- As2Cd2Sr (#164): r²SCAN + SOC depth of the split-off band below the valence-band maximum 0.28 eV, energy separation of the spin-split valence bands 0.00 meV, spin-splitting parameter α of the valence band 0.00 eV Å, spin splitting of the conduction band 0.00 meV, spin-splitting coefficient α for conduction electrons 0.00 eV Å
- ClCu2I (#122): r²SCAN + SOC depth of the split-off band below the valence-band maximum 0.13 eV, energy separation of the spin-split valence bands 9 meV, spin-splitting parameter α of the valence band 0.09 eV Å, spin splitting of the conduction band 0.00 meV
- GeO5Sr3 (#215): r²SCAN + SOC depth of the split-off band below the valence-band maximum 0.008 eV, energy separation of the spin-split valence bands 0.00 meV, spin splitting of the conduction band 0.00 meV
- Cd3S4Zn (#215): r²SCAN + SOC depth of the split-off band below the valence-band maximum 0.047 eV, energy separation of the spin-split valence bands 1 meV, spin splitting of the conduction band 0.00 meV